First-principles data

TiRhSb (space group P4/nmm) by r²SCANh -> formation energy per atom -0.8 eV atom⁻¹
Sc$_{3}$InS$_{6}$ (space group I4$_{1}$/amd) by HSE06 -> computed bandgap 1.8 eV
sinoite (disilicon dinitride oxide), (110) face by r²SCAN -> ionization energy 6.9 eV
K$_{4}$Al$_{3}$Si$_{3}$O$_{12}$Cl (space group P-43n) by r²SCAN -> formation energy per atom -3.0 eV atom⁻¹
yttrium oxytungstate (Y$_{2}$WO$_{6}$) (space group P2$_{1}$2$_{1}$2$_{1}$) by G₀W₀@r²SCAN -> computed E$_{g}$,dir − E$_{g}$ (G0W0, no excitonic effects) 0.06 eV
CaMo2O4 (space group Fd-3m) by r²SCAN+U -> net moment per magnetic atom from an unconstrained noncollinear calculation 0.00 μB
NH$_{4}$Fe(SO$_{4}$)$_{2}$ (space group R3) by r²SCAN+U+rVV10 -> shear modulus μ 30 GPa, E-modulus 71 GPa
Mg$_{3}$(BO$_{3}$)(OH)$_{2}$F (space group P2$_{1}$/m) by r²SCAN+rVV10 -> formation energy per atom -2.6 eV atom⁻¹
ordered CaSe$_{0.25}$S$_{0.75}$ (space group Pm-3m) by r²SCAN -> cell volume per atom 24 Å3/atom
Cu$_{2}$Mn$_{3}$TiS$_{8}$ (space group R-3m) by r²SCAN -> cell volume per atom 18 Å3/atom
perovskite calcium ferrate(IV) (space group Pnma) by r²SCAN (remark: the magnetic order is undecided) -> saturation magnetisation μ_0M_s 0.86 T, abs(P(E$_{F}$)) 2 %, ferromagnetic stabilization energy relative to the lowest competing magnetic order 1 meV per magnetic atom
ordered Ga$_{0.2}$Al$_{0.8}$Sb (space group Imm2) by r²SCAN -> cell volume per atom 29 Å3/atom
MgPdAu$_{4}$(13-1) surface (space group C2/m) by r²SCAN -> E$_{vac}$ − E$_{F}$ 4.8 eV
LiGaGe-type lithium zinc antimonide by r²SCAN -> cell volume per atom 20 Å3/atom
FeCo$_{3}$Ga$_{4}$ (space group Im-3m) by OFR2 -> formation energy per atom -0.2 eV atom⁻¹
RbSrCl₃ (space group R-3) by r²SCAN -> formation energy per atom -2.6 eV atom⁻¹
Mg$_{4}$Cu (space group P4/nbm) by r²SCAN -> formation energy per atom 0.1 eV atom⁻¹
Mo3Ir (space group Pm-3n) by r²SCAN+DMFT at 600 K with a fixed double counting -> smaller of the magnetic-ion shares of the valence and conduction band edge states in DMFT, taken as 0 when no gap exists or a wide band sets it 0.00 %
B2 FeBe, NM calculation by r²SCAN -> density ρ 6.22 g/cm3, atomisation energy per atom 3.96 eV atom⁻¹, density of states at the Fermi level 1.577 per eV per atom
YAlCO(10-10) surface (space group P6$_{3}$mc) by r²SCAN -> surface energy σ 1.3 J m-2
Fe2CoB2 (space group P4/mbm) by r²SCAN -> computed bandgap 0.0 eV
MgMnTe$_{2}$ (space group P-4m2) by HSE06 -> computed min. direct gap 3.26 eV, density ρ 4.20 g/cm3, formation energy ΔE$_{cp}$ relative to the most competing phases 0 meV/atom
CuMnTeO$_{6}$ (space group Pc) by HSE06 -> computed bandgap 1.0 eV
HfCuGa (space group P63/mmc) by r²SCAN -> density ρ 10.81 g/cm3, formation energy ΔE$_{cp}$ relative to the most competing phases 44 meV/atom, atomisation energy per atom 4.79 eV atom⁻¹, density of states at the Fermi level 0.63 per eV per atom